[HSE] interstitial-type N defect near the boundary of a SiO2 layer on Si3N4, 1.3 Å into the amorphous Si3N4 from interface 1, bonded to 1 N + 1 Si at charge +1, bonded to 1 N + 2 Si at charge -1 (remark: one site in one model; the glass itself may hold the carrier; this method missed its lab check): vertical transition level relative to the a-Si3N4 valence band maximum, q = +1 → 0 = 2.08 eV, energy gained by relaxing the defect in charge state 0 from the geometry of charge state +1 = 1.38 eV, vertical transition level relative to the a-Si3N4 valence band maximum, q = 0 → +1 = -0.27 eV, energy gained by relaxing the defect in charge state +1 from the geometry of charge state 0 = 0.97 eV, offset ΔQ of the potential energy minima in the configuration coordinate diagram, +1/0 = 1.9 amu^½ Å